DFT results

When Mg4SiGe [P4/mmm] is calculated with HSEsol (remark: doubtful: it includes the strain energy of another functional's geometry), the alloy formation enthalpy from the Fm-3m parent compounds Mg2Si and Mg2Ge is -0.156 meV per atom.